{"formula": "Ta5Sb", "sg": "#10", "xc": "HSE06", "average DOS within approximately ±0.2 eV of the Fermi level [states/eV per atom]": 0.518}